{"compound": "baddeleyite (O2Zr)", "system": "Te_{O}, O site, CN = 3 (Zr), d_avg = 2.09 Å, M = 1 μB (q = +3), 0 μB (q = +2), metastable at q = +3", "method": "DD-r2SCAN", "remark": "it has rearranged away from the named sites; one charge is never the lowest (negative U); such values missed their lab check", "emission width at 0 K (electron capture at charge +3) [eV]": 0.52}
{"compound": "*CH3C(CH2)C(CH3)CHO → *CH3C(CH)C(CH3)CHO + *H over Ru(10-15)", "method": "r2SCAN+rVV10//rev-vdW-DF2", "remark": "the same calculation in rev-vdW-DF2 missed its lab check", "activation barrier from the adsorbed reactant [eV]": 0.91}
{"compound": "W", "space_group": "Im-3m", "system": "S bound to a monovacancy, S adjacent to 9 W", "method": "RPBE on rescaled r2SCAN geometries", "remark": "not checked against measurements", "binding energy of interstitial S to the vacancy (positive if they attract, without zero-point energy) [eV]": 6.61, "binding energy of interstitial S to the vacancy (positive if they attract, with zero-point energy from r2SCAN) [eV]": 6.66}
{"compound": "random-alloy hcp Ti0.5Zr0.5 with its (0001) plane slipped by half of 1/3[1-100]", "system": "local composition same as the bulk alloy (unsegregated)", "method": "RPBE on r2SCAN geometries", "remark": "not checked against measurements", "generalized stacking fault energy [mJ/m²]": 243}
{"compound": "Al(CH3)ClF adsorbed on Al-terminated RuAl(100)", "method": "RPBE//rev-vdW-DF2", "remark": "the same calculation in rev-vdW-DF2 missed its lab check on binding energies", "harmonic free energy of adsorption at 10 Pa (200 °C) [eV]": -0.15, "harmonic free energy of adsorption at 10 Pa (300 °C) [eV]": 0.14, "harmonic free energy of adsorption at 10 Pa (400 °C) [eV]": 0.42}
{"compound": "Co impurity in a Σ5(001) twist boundary of FCC Rh", "system": "substitutional at Rh site, 2.77 solute atoms/nm²", "method": "DFT (r2SCAN)", "shortest Co-Rh distance [Å]": 2.62, "Bader charge of the Co solute [e]": 0.48, "expansion normal to the boundary, relative to the clean one [Å]": -0.05, "magnetic moment of the Co solute [μB]": 2.14}
{"compound": "Mo", "space_group": "Im-3m", "system": "S_{i}, preferred site, S with 6 Mo nearest neighbors, H2S as S source and H2 as by-product", "method": "PBEsol on rescaled r2SCAN geometries", "remark": "not checked against measurements", "solution energy (without zero-point energy) [eV]": 3.87, "solution energy (with zero-point energy from r2SCAN) [eV]": 3.82}
{"compound": "pseudomorphic Pt overlayer on Zr(0001)", "method": "RPBE", "remark": "the same calculation in r2SCAN+rVV10 missed its lab check on wetting; the slab's magnetism may be an artefact", "energy per atom to add monolayer 1 from the unstrained bulk metal (negative if it wets) [eV]": -1.28, "energy per atom to add monolayer 2 from the unstrained bulk metal [eV]": 0.91, "energy per atom to add monolayer 3 from the unstrained bulk metal [eV]": 0.42, "change in surface energy from the first monolayer, against the bulk metal [J/m²]": -2.23, "binding energy per atom of the first monolayer against free atoms (positive if bound) [eV]": 6.11, "energy per atom to bury the first monolayer under the substrate's top layer [eV]": 0.14}
{"compound": "O at the coincidence interface of Rh(111) with Ti-terminated TiN(111)", "system": "one solute atom per 1.00 nm², matched at 16:13 surface cells, rotated by 13.9°, TiN strained by -0.4% and -0.4%", "method": "DFT (r2SCAN)", "remark": "this method missed its lab check; an idealized interface, with no sites tried inside the TiN; the conductor would break within itself first", "Rice-Wang change in the work of separation per solute atom (negative if embrittling) (solute on the Rh fracture surface) [eV]": -0.44, "change in the work of separation per area (solute on the Rh fracture surface) [J/m²]": -0.07}
{"compound": "Ni", "space_group": "Fm-3m", "system": "Cd impurity on the (111) surface, Cd adsorbed against a close-packed step (type B, triangular microfacet), adatom spacing 7.3 Å along the step, unreconstructed vicinal (332) with 11.3 Å terraces", "method": "r2SCAN+rVV10 on rescaled PBEsol geometries", "magnetic moment of Cd [μB]": 0.0}
{"compound": "amorphous SiO2 with 4.1 OH per nm²", "system": "inhibitor layer of trimethoxy(propyl)silane (bound by Si(nPr)(OMe)3 + H* → SiC5H13O2* + CH4O), 1.45 nm² cell", "method": "ωB97M-V//r2SCAN+rVV10", "remark": "r2SCAN+rVV10 missed its lab check on layers' densities and losses; one patch of a glass that a learned potential made; the slab has a lower form; this layer may not form", "saturation coverage (until sites run out or further molecules gain over 0.6 eV less than the first) [molecules per nm²]": 2.8}
{"compound": "P at the Σ5 (001) twist boundary in face-centred cubic Cu", "system": "solute coverage of one atom per 0.64 nm²", "method": "DFT (r2SCAN)", "remark": "not checked against measurements", "free-surface segregation energy from a substitutional site in bulk Cu (negative if bound) (solute at its most stable site on either fracture surface) [eV]": -1.26}